Simulation summary

HgAl<sub>2</sub>S<sub>2</sub> in P-6m2 by r2SCAN+rVV10 => theoretical band gap E<sub>g</sub> 1.1 eV
strontium carbodiimide in Pnma by r2SCAN+rVV10 => theoretical band gap E<sub>g</sub> 3.7 eV
Na2NiHfO4 in C2/c by r2SCAN+U => theoretical band gap E<sub>g</sub> 4.1 eV
Ra2AuP in Fm-3m by DFT-HSE06 => theoretical band gap E<sub>g</sub> 1.1 eV
Y<sub>2</sub>CrO<sub>5</sub> in Pnma by DFT-HSE06 => theoretical band gap E<sub>g</sub> 3.0 eV
ordered Zr<sub>0.75</sub>Ti<sub>0.25</sub>O<sub>2</sub> in P2<sub>1</sub>/c by DFT-HSE06 => theoretical band gap E<sub>g</sub> 4.3 eV
PF3 in R-3 by HSE06+D3 => theoretical band gap E<sub>g</sub> 7.0 eV
ordered Sn<sub>0.75</sub>Ge<sub>0.25</sub>O in R3 by r2SCAN+rVV10 => theoretical band gap E<sub>g</sub> 1.7 eV
Cs2LuGaO4 in I-4 by r2SCANh => theoretical band gap E<sub>g</sub> 4.8 eV
LiBa<sub>2</sub>C<sub>3</sub>F in P4/mbm by DFT-HSE06 => theoretical band gap E<sub>g</sub> 1.7 eV
BaPd3Hf4O12 in Im-3 by r2SCAN+rVV10 => theoretical band gap E<sub>g</sub> 1.3 eV
Al2MoN4 in I-42d by DFT-HSE06 => theoretical band gap E<sub>g</sub> 2.6 eV